[r2SCAN] luzonite Ga3AlAs4 (space group P-43m), interstitial Ar, an ordered alloy: Bader charge of the Ar atom (defect charge 0) = -0.19 e